First-principles data

According to r²SCAN, the (0001) surface plane of scandium hafnium tin nitride (ScHf<sub>6</sub>Sn<sub>2</sub>N<sub>6</sub>) (space group P-3m1) has a work function of 4.9 eV.
At the r²SCAN level, a (100)-oriented intermetallic WIrAl surface (space group F-43m) shows a surface energy of 2.8 J/m2.
According to r2SCAN+rVV10, cesium silver arsenide (Cs<sub>2</sub>AgAs) (space group Cmcm) has a net moment of 0.0 μB/atom.
At the r²SCAN level, a (012)-oriented ThLaB<sub>4</sub>C<sub>2</sub> surface (space group Pbam) shows a surface energy of 1.7 J/m2.
At the r²SCAN level, In<sub>8</sub>Mg<sub>2</sub>Na<sub>12</sub>Ge<sub>2</sub>Se<sub>5</sub>S<sub>19</sub> (space group Pm) shows a density of 3.94 g/cm³, an energy above competing phases of 49 meV/atom and a cohesive energy of 3.39 eV/atom.
At the the study of adsorption in HSE06 (starting from r2SCAN+rVV10's structures) level, the (10-1) surface of Ac2MgZrTe6 (space group P21/c) (slab: large) shows an adsorption energy of CO by HSE06 of -0.41 eV.
At the GGA-PBEsol level, UHf3C4 (space group P4/nmm) shows an energy of formation of -0.7 eV/atom.
At the G0W0 with spin-orbit coupling level, Sr<sub>7</sub>Si<sub>21</sub>N<sub>32</sub> (space group Cm) shows a calculated band gap of 4.3 eV.
At the r2SCAN+rVV10 level, Na2Ba4C12H7 (space group P-3m1) shows a shear modulus of 47 GPa and a Young's modulus of 115 GPa.
According to LDA, a (123)-oriented intermetallic Ni<sub>3</sub>Ru<sub>2</sub>Al<sub>6</sub> surface (space group Immm) (non-spin-polarized) has a work function of 5.0 eV.
According to optB86b-vdW, cesium lithium tantalum arsenide (Cs<sub>4</sub>Li<sub>3</sub>TaAs<sub>4</sub>) (space group I-42m) has a volume of 29 Å³/atom.
According to r2SCAN+rVV10, TiZrHf<sub>2</sub>CsN<sub>5</sub> (space group R3m) has a volume of 13 Å³/atom.